Computed values

1. Ge4Si (C2/m): PET-MAD-S 1.6 (machine-learned potential) cell volume per atom 22.3 Å^3/atom